At the r²SCAN level, hexagonal AuCuLi2Te2 (P-6m2, hexagonal) shows a calculated band gap of 0.0 eV.